DFT results

pristine Co(0001), surface Co atom (bonded to 9 Co, and to C of the adsorbate; level with the adsorbate-free surface's top heavy atom; one of 6 alike) beside reacted GaMe3 (split into CH3Ga (on Co) and 2 × CH3 (on Co)), θ = 1.19 nm⁻²
functional: PBEsol ΔSCF on r²SCAN+rVV10 geometries
remark: its lab check passed, but had no case like this; its calibration, in a metal, may not carry over; other products may be lower; about the mean of a spin-split line
Co 2p3/2 core-electron binding energy (CEBE) from EF on a scale anchored to one measured line: 778.20 eV

bare CoSi2(111) slab whose topmost trilayer is Si–Co–Si, surface Co atom (bonded to 7 Si, and to C of the adsorbate; 0.6 Å below the adsorbate-free surface's top heavy atom) beside intact adsorbed COS, θ = 0.91 nm⁻²
functional: PBEsol ΔSCF on r²SCAN+rVV10 geometries
remark: its lab check passed, but had no case like this; its calibration, in a metal, may not carry over; at best metastable, as a reacted form is lower
Co 2p3/2 core-electron binding energy (CEBE) from EF on a scale anchored to one measured line: 778.91 eV